Simulation summary

Q: What does r²SCAN+rVV10 give for a C atom (in C2H5; bonded to 2 H and C, and to Si of the surface) of reacted AlEt3 (split into C4H10Al (on Ge) and C2H5 (on Si)) on Si0.5Ge0.5(100)-(2×1), with one H on each dimer atom (coverage 0.82 per nm²) (remark: one random arrangement of the alloy; other products may be lower)?
A: The bonded C–H distance is 1.10 angstrom, the bond length d(C-C) is 1.53 angstrom, the C–Si bond length to the surface is 1.91 angstrom and the vertical position with respect to the top non-H surface atom prior to adsorption is 1.7 angstrom.